formula	space group	functional	result
ZrRh4In3	#139	r²SCAN	volume 16.7 Å3/atom
Sc2RhGe2	#127	r²SCAN	Ge 4p electron count per atom (filled states) 3.1; E_F-referenced center of mass of the occupied Ge 4p partial DOS -3.32 eV
Mg8Ag2Ga	Immm	r²SCAN	Ag 4d contribution to N(E_F) in states per eV per Ag atom 0.019; Ga 4s contribution to N(E_F) in states per eV per Ga atom 0.054; Ga 4p contribution to N(E_F) in states per eV per Ga atom 0.51
Sr3YbMn2O8	Amm2	r²SCAN+U	Sr 4d contribution to N(E_F) in states per eV per Sr atom 0.004; Yb 5d contribution to N(E_F) in states per eV per Yb atom 0.010; Yb 4f contribution to N(E_F) in states per eV per Yb atom 4.20; Mn 3d contribution to N(E_F) in states per eV per Mn atom 0.20; O 2p contribution to N(E_F) in states per eV per O atom 0.043
CdZn3Al8S16	#160	HSE06	calculated SOC-corrected band gap 3.41 eV
Sc2Rh3In	#164	r²SCAN	interband contribution to ε_2 at 3 eV 9.7; interband contribution to ε_2 at 5 eV 13
CePtH5	#44	HSE06	calculated E_g (direct) 0.23 eV
Ba2SrSi6O12N2	#147	r²SCAN shifted to the HSE06 gap	direct optical absorption onset E_onset at 1 μm⁻¹ 7.12 eV; calculated absorption onset relative to the band gap 0.78 eV; direct optical absorption onset E_onset at 10 μm⁻¹ 8.03 eV; linear absorption coefficient (direct transitions, 589 nm) 0.00 per μm; limiting efficiency of a 0.5-micrometre-thick solar cell based on the direct absorption spectrum 0.0 %